Computed values

| compound | case | theory | remark | result |
|---|---|---|---|---|
| HfO2(100) thin-film capacitor (tetragonal P42/nmc phase, Ir(110) electrodes, short-circuited) | 8 cation planes, film clamped to the polar phase's lattice, pseudocubic indices, fourfold axis in-plane along the polar phase's long axis, fcc Ir strained to the film, abrupt single-domain model | PBEsol with a finer k-mesh on r2SCAN+rVV10 geometries | the same calculation in HSE06 missed its lab check | mean of the top- and bottom-electrode barrier heights for electrons 1.89 eV; hole Schottky barrier φ_p (top and bottom interface average) 2.59 eV |
| short-circuited Mo(110)/wurtzite Al0.67Sc0.33N(0001)/Mo(110) capacitor | 8 cation planes thick, ordered alloy with zigzag chains of the rarer cation, bcc Mo strained to fit the film, single domain, with 1/3 F added for each outermost cation at its top interface, polarized away from the top interface | LDA on r2SCAN+rVV10 geometries | the same calculation in HSE06 missed its lab check; an interface reacted | n-type Schottky barrier with polarisation pointing away from the interface 0.82 eV; electron barrier Φ_e at the interface with positive bound polarization charge 1.07 eV; p-type SBH (polarization away from the interface) 1.90 eV; hole barrier Φ_h at the interface with positive bound polarization charge 1.64 eV |
| shorted capacitor of monoclinic (P21/c) HfO2 (001) between RuAl(110) electrodes | 8 cation planes thick, clamped to the polar phase's lattice, twofold axis a along the polar phase's long axis, CsCl-type RuAl strained to fit the film, abrupt single-domain model | TASK on r2SCAN+rVV10 geometries | the same calculation in HSE06 missed its lab check | mean of the top- and bottom-electrode barrier heights for electrons 1.98 eV; hole Schottky barrier φ_p (top and bottom interface average) 3.50 eV |
| a shorted capacitor of polar (Pca21) Hf0.5Zr0.5O2 (001) between Mo(110) electrodes | 8 cation planes thick, ordered alloy, bcc Mo strained to fit the film, single domain, polarization counted from cubic fluorite, with Si in place of all the outermost cations at its top interface, polarized away from the top interface | PBEsol with a finer k-mesh on r2SCAN+rVV10 geometries | the same calculation in HSE06 missed its lab check | n-type Schottky barrier with polarisation pointing away from the interface 1.44 eV |
| a shorted capacitor of polar (Pca21) Hf0.5Zr0.5O2 (111) between Ru(0001) electrodes | 6 cation planes thick, ordered alloy, hcp Ru strained to fit the film, abrupt single-domain model, polarization counted from cubic fluorite, with Sn in place of all the outermost cations at its top interface, polarized toward the top interface | HSE06 band edges on the r2SCAN+rVV10 line-up | this method missed its lab check | n-type Schottky barrier with polarisation pointing away from the interface 2.26 eV; electron barrier Φ_e at the interface with positive bound polarization charge 2.55 eV; p-type SBH (polarization away from the interface) 3.52 eV; hole barrier Φ_h at the interface with positive bound polarization charge 3.23 eV |
| short-circuited capacitor of tetragonal P4mm PbZr0.5Ti0.5O3(001) with Rh-terminated RhAl(001) electrodes | 17 cation planes thick, ending in (Zr,Ti)O2, ordered alloy, CsCl-type RhAl strained to fit the film, abrupt single-domain model | RPBE on r2SCAN+rVV10 geometries | the same calculation in HSE06 missed its lab check; the electrode is strained by up to 5.2%; carriers spilled into the film in r2SCAN+rVV10, so barriers and fields reflect a pinned band edge, not the interface | n-type Schottky barrier with polarisation pointing away from the interface 1.19 eV; electron barrier Φ_e at the interface with positive bound polarization charge -0.17 eV; p-type SBH (polarization away from the interface) 1.32 eV; hole barrier Φ_h at the interface with positive bound polarization charge 2.68 eV |
| ferroelectric Pca2_1 ZrO2(001) film sandwiched between Mo(110) electrodes under short-circuit conditions | 8 cation planes thick, bcc Mo strained to fit the film, abrupt single-domain model, polarization counted from cubic fluorite, with 1/2 O added for each outermost cation at its top interface, polarized toward the top interface | TASK on r2SCAN+rVV10 geometries | the same calculation in HSE06 missed its lab check | n-type Schottky barrier with polarisation pointing away from the interface 1.69 eV; electron barrier Φ_e at the interface with positive bound polarization charge 1.66 eV; p-type SBH (polarization away from the interface) 3.43 eV; hole barrier Φ_h at the interface with positive bound polarization charge 3.46 eV |
| a shorted capacitor of tetragonal (P4mm) BaTiO3 (001) on SrO-ended SrRuO3(001) and under Ir(001) | 17 cation planes thick, ending in TiO2, cubic perovskite SrRuO3 and fcc Ir strained to fit the film, abrupt single-domain model, polarized away from the top interface | HSE06 band edges on the r2SCAN+rVV10 line-up | this method missed its lab check; sensitive to spin; a band edge is near the Fermi level in r2SCAN+rVV10, so carriers may spill into the film | n-type Schottky barrier with polarisation pointing away from the interface 0.83 eV; electron barrier Φ_e at the interface with positive bound polarization charge 0.56 eV; p-type SBH (polarization away from the interface) 2.50 eV; hole barrier Φ_h at the interface with positive bound polarization charge 2.77 eV |